We ran DFT-r2SCAN on rock salt LiF (biaxially strained by +1% in the (001) plane) and found that its energy relative to the unstrained cell is 0.819 meV/atom and its mean in-plane stress, positive in tension is 1.501 GPa.